First-principles data

Crystal  Case  Method  Remark  ⁶⁷Zn C_Q [MHz]  Asymmetry parameter η of the electric field gradient tensor
glassy InGaZnO4  Zn atom (bonded to 4 O; 3.65 Å from the defect) at an O vacancy (charge +2; the missing O was bonded to 1 In, 1 Ga and 1 Zn; nearest metals Zn at 2.3 Å, In at 2.6 Å, Ga at 2.7 Å, Zn at 3.2 Å and In at 3.4 Å)  DFT (r2SCAN)  such values missed their lab check; a learned potential made the glass  16.0  0.49